First-principles data

Q: What does r2SCAN give for the (100) Aurivillius-phase Bi2W2O9 surface (#60)?
A: The surface energy σ is 0.91 J/m^2.

Q: What does r2SCAN give for the (0001) Sr8LaHf3V6O27 surface (#162)?
A: The surface energy σ is 1.80 J/m^2.

Q: What does r2SCAN give for the (101) surface of α-TiO (C2/m)?
A: The surface energy σ is 1.43 J/m^2.

Q: What does r2SCAN give for the (010) surface of Hg2MoO4 (C2/c)?
A: The surface energy σ is 0.22 J/m^2.

Q: What does r2SCAN give for the (201) Ta2Os4ZnSn surface (#123)?
A: The surface energy σ is 2.82 J/m^2.

Task: estimate the r2SCAN result for the (001) surface of CsBaVO4 (Pnma).
Answer: surface energy σ 0.44 J/m^2

Q: What does r2SCAN+rVV10 give for the (122) MgGaSbSe surface (#31)?
A: The surface energy σ is 0.63 J/m^2.

Task: estimate the r2SCAN result for the (11-22) surface of AgCl (P63/mmc).
Answer: surface energy σ 0.17 J/m^2

Task: estimate the r2SCAN result for the (111) Li2PdAg surface (#225).
Answer: surface energy σ 0.94 J/m^2

Q: What does r2SCAN give for the (10-11) Pt2TiO6 surface (#162)?
A: The surface energy σ is 1.56 J/m^2.

Q: What does PBEsol give for the (110) MnBe3 surface (#221)?
A: The surface energy σ is 3.07 J/m^2.

Q: What does r2SCAN give for the (001) surface of TaIrAl (Cmcm)?
A: The surface energy σ is 2.42 J/m^2.

Q: What does r2SCAN give for the (0001) RbZn2Sb2 surface (#164)?
A: The surface energy σ is 0.39 J/m^2.

Q: What does PBEsol give for the (001) Sc4SbI5 surface (#12)?
A: The surface energy σ is 0.16 J/m^2.

Task: estimate the r2SCAN result for the (310) surface of Cs8Te (I4/m).
Answer: surface energy σ 0.07 J/m^2

Task: estimate the r2SCAN result for the (112) BeGeN2 surface (#115).
Answer: surface energy σ 2.31 J/m^2

Q: What does r2SCAN+U give for the (2-1-13) PbBiFeTiO6 surface (#146)?
A: The surface energy σ is 0.96 J/m^2.

Q: What does r2SCAN give for the (010) NiPtP4 surface (#14) (NSP calculation)?
A: The surface energy σ is 1.35 J/m^2.

Task: estimate the r2SCAN+rVV10 result for the (001) surface of Bi2Mo3Te3 (C2/m).
Answer: surface energy σ 0.30 J/m^2

Task: estimate the r2SCAN result for the (101) L10 MgIn surface.
Answer: surface energy σ 0.52 J/m^2

Task: estimate the r2SCAN result for the (10-12) LiBeSb surface (#186).
Answer: surface energy σ 0.78 J/m^2

Task: estimate the r2SCAN result for the (310) surface of Mo4ReSi3 (I4/mcm).
Answer: surface energy σ 2.58 J/m^2

Task: estimate the r2SCAN result for the (103) Ba2LaAgTi4O12 surface (#139).
Answer: surface energy σ 1.08 J/m^2

Q: What does r2SCAN+rVV10 give for the (-112) surface of LiMoOBrF4 (P1)?
A: The surface energy σ is 0.22 J/m^2.

Task: estimate the r2SCAN+D3 result for the (10-10) facet of (SF3)(BF4) (#186).
Answer: surface energy σ 0.15 J/m^2

Task: estimate the PBEsol result for the (001) NbP2 surface (#12).
Answer: surface energy σ 1.82 J/m^2

Task: estimate the r2SCAN result for the (310) Y4TaN5 surface (#87).
Answer: surface energy σ 1.21 J/m^2

Q: What does r2SCAN+rVV10 give for the (102) Ba2Sr2AsPH2 surface (#11)?
A: The surface energy σ is 0.68 J/m^2.

Task: estimate the r2SCAN result for the (01-12) Cs2GeH3 surface (#156).
Answer: surface energy σ 0.08 J/m^2

Task: estimate the r2SCAN result for the (001) CaTiPd2Bi2 surface (#122).
Answer: surface energy σ 0.94 J/m^2

Task: estimate the r2SCAN+rVV10 result for the (001) ordered SnSe0.5S0.5 surface (#26).
Answer: surface energy σ 0.27 J/m^2

Q: What does r2SCAN+rVV10 give for the (011) LiBiTe2 surface (#43)?
A: The surface energy σ is 0.35 J/m^2.